First-principles data

crystal & case & functional & remark & initial-state ΔBE(O 1s) vs. the O mean in the defect-free film [eV] & change in the atom's initial-state O 1s binding energy on introducing the defect [eV] \\
\hline
low-density amorphous InGaZnO$_4$ (5.24 g/cm³) & O atom (bonded to 2 Ga and 2 Zn; 3.97 Å from the defect) at an O vacancy (charge +2; the missing O was bonded to 2 In and 2 Zn; nearest metals In at 2.0 Å, Zn at 2.2 Å, Zn at 2.3 Å, Ga at 3.4 Å and Ga at 3.8 Å) & r2SCAN meta-GGA & not checked against measurements; a learned potential made the glass; includes a lasting rearrangement of the glass; without the cell's charged background, about 0.2 eV higher per unit of positive charge; with the core hole its sign may differ & 0.89 & 0.19 \\